Simulation summary

At the r2SCAN meta-GGA level, Ca2PtZn5 intermetallic (Cmcm) shows a CIELAB lightness L* of 87, an a* (CIELAB colour) of -2, a CIELAB b* of 5 and a C*ab of 5.
At the r2SCAN meta-GGA level, yttrium zinc germanide (Y3Zn9Ge2) (Immm) shows an occupation n_4p per Ge atom of 3.8 and a normalized first moment of the occupied Ge 4p projected density of states about EF of -3.31 eV.
According to r2SCAN meta-GGA, Sc2Zn intermetallic (Cmcm) has a density of states at the Fermi energy of 1.03 per eV per atom.
At the r2SCAN meta-GGA level, LaYCu2Ge2 (P-3m1) shows an unscreened Drude plasma energy of 2.34 eV, a lowest principal unscreened plasma frequency of 1.58 eV, a ħω of the lowest plasmon of 13.98 eV, a plasmonic quality factor −ε1/ε2 at 633 nm of 0.17, a solar absorptance αs (opaque) of 50 % and a visible light transmittance of a 10 nm film of 36 %.
At the r2SCAN meta-GGA level, MnNi5Ga2 intermetallic (I4/mmm) (remark: metallic, and in good metals electrons carry most of the heat) shows a B/G of 2.35, a vl of 5.64 km s⁻¹, a transverse sound velocity of 2.94 km s⁻¹, a vm of 3.29 km s⁻¹, a Debye temperature TD of 433 K and a lower limit of lattice thermal conductivity of 1.3 W/mK.
According to r2SCAN meta-GGA, ScZrRu2 (Fm-3m) has a CIELAB lightness L* of 75, an a* (CIELAB colour) of 1, a CIELAB b* of 4 and a C*ab of 4.
According to r2SCAN meta-GGA, YZn12 intermetallic (I4/mmm) has a Bader partial charge averaged over Y sites of 1.61 e and a Bader partial charge averaged over Zn sites of -0.13 e.
According to r2SCAN meta-GGA, platinum rhodium oxide (PtRhO4) (P2/m) has an unscreened Drude plasma energy of 1.86 eV, a lowest principal unscreened plasma frequency of 1.67 eV, a ħω of the lowest plasmon of 9.45 eV, a solar absorptance αs (opaque) of 69 %, a visible light transmittance of a 10 nm film of 56 % and an energy width ΔE of the hyperbolic window of 0.00 eV.
According to r2SCAN+U, cobalt protactinium fluoride (CoPaF6) (R-3) has a cell volume per atom of 16.2 Å³ per atom.
According to r2SCAN+rVV10, C4H12Cl2PdS2 (P21/c) has an electron DOS effective mass of 3.2 m_0, a 300 K effective density of conduction-band states NC of 1.4e+20 cm^-3, a spacing of the two lowest CBs of 0.02 eV, a hole mass of 32 m_0, a density of states effective mass of holes of 26 m_0 and a hole effective density of states (Nv) at room temperature of 3.3e+21 cm^-3.
According to r2SCAN meta-GGA, calcium rhodium tin boride (Ca2Rh5SnB2) (P4/mbm) has a shear modulus μ of 71.2 GPa, a Young's modulus of 187 GPa, a Poisson ratio (ν) of 0.31, a density of 8.40 g/cm³, a bulk modulus −V(∂P/∂V) of 164 GPa and a universal elastic anisotropy (AU) of 0.37.
According to r2SCAN meta-GGA, Pd6Ag5Bi intermetallic (Immm) has a DOS at the Fermi level (SOC included) of 0.29 per eV per atom.
At the r2SCAN+rVV10 level, lithium barium gallium antimonide (LiBaGaSb2) (I-4m2) shows an occupation n_5p per Ba atom of 6.0, a mean energy of the filled barium 5p states measured from the valence band edge of -14.29 eV, an occupation n_4s per Ga atom of 1.2, a mean energy of the filled gallium 4s states measured from the valence band edge of -7.08 eV, an occupation n_4p per Ga atom of 2.1 and an occupation n_5s per Sb atom of 1.6.
At the r2SCAN meta-GGA level, PdGa3Sn intermetallic (P21/m) shows an occupation n_4d per Pd atom of 9.2, a normalized first moment of the occupied Pd 4d projected density of states about EF of -4.15 eV, an occupation n_4s per Ga atom of 1.2, a normalized first moment of the occupied Ga 4s projected density of states about EF of -6.23 eV, an occupation n_4p per Ga atom of 1.9 and a normalized first moment of the occupied Ga 4p projected density of states about EF of -4.28 eV.
According to r2SCAN meta-GGA, Sc2MgPt2 intermetallic (Immm) has a formation energy from the elements of -1.06 eV per atom.
At the r2SCAN meta-GGA level, AgAl5Se8 (C2) shows an Ag-site Vzz of -1.49 ×10²¹ V/m² and an EFG asymmetry (Ag) of 0.68.